crystal; symmetry; functional; remark; result; measured
As2Na2Pd; Cmcm; r²SCAN+rVV10; -; ΔEf -0.50 eV atom⁻¹; -
Nb4Ru; I4/m; PBE; -; total magnetic moment per atom 0.00 Bohr magnetons per atom; -
Cl6GdNa3; R-3; r2SCAN; -; average volume per atom 26.9 Å3/atom; -
AlHfPt; P-62m; r2SCAN; -; ΔEf -1.11 eV atom⁻¹; -
CdNi2O5; P-1; r²SCAN+U; -; average volume per atom 10.8 Å3/atom; -
F3La; Pm-3m; PBE; -; ΔEf -4.07 eV atom⁻¹; F3La (hexagonal, P-3c1): formation enthalpy = -1731.8 kJ/mol (298 K)
Cs3PrS3; C2/m; HSE06; 4f levels left out; calculated direct band gap 3.21 eV; -
K2TiOS2; Cc; PBE; -; total magnetic moment per atom 0.00 Bohr magnetons per atom; -
U(OH)3Cl; R3m; r²SCAN+rVV10; -; "largest local moment 1.71 μ_B; magnetization 0.25 T; lowest energy among non-FM spin configurations, referenced to FM 4 meV per magnetic atom"; -
LiFeF3; Cmc21; r2SCAN; -; ΔEf -2.67 eV atom⁻¹; -
CsLi2Au2; I4/mmm; PBE; -; average volume per atom 27.7 Å3/atom; -
AcF2LiTe; R-3m; HSE06; -; total magnetic moment per atom 0.00 Bohr magnetons per atom; -